Computed values

* alpha-Si3N4 (space group P31c), interstitial Pd: HSE06 (remark: a lower state may be missing; a charge may not be stable; a further charge may be stable; the carriers may be the host's own; this method missed its lab check) lowest charge state that is stable -4 e
* hexagonal boron nitride, Ta_B: r2SCAN+rVV10 with HSE06 band edges (remark: a charge may not be stable) lowest charge state that is stable -2 e
* ferroelectric lithium niobate (space group R3c, No. 161), Ga_Nb: r2SCAN with HSE06 band edges (remark: a further charge may be stable) lowest charge state that is stable -2 e
* Al7BN8 (space group Cm, No. 8), Sb_Al, ordered compound, not a random alloy, Wyckoff site 4b, 4 × N at d_avg = 1.90 Å: DD-RSH-CAM (remark: the carriers may be the host's own; a charge may not be stable) lowest charge state that is stable -3 e
* YAG (Y3Al5O12) (space group Ia-3d), N on O's site: DD-RSH-CAM (remark: a further charge may be stable; this method missed its lab check) lowest charge state that is stable -1 e
* 3C-SiC (space group F-43m), Cu on C's site: r2SCAN with HSE06 band edges (remark: a further charge may be stable; a lower state may be missing; this method missed its lab check) lowest charge state that is stable 0.00 e
* Cu2O (space group Pn-3m), interstitial Ti: r2SCAN with HSE06 band edges (remark: a lower state may be missing; a further charge may be stable) lowest charge state that is stable 1 e
* cristobalite-like germanium diselenide (space group I-42d, No. 122), W_Ge: DD-RSH-CAM lowest charge state that is stable -2 e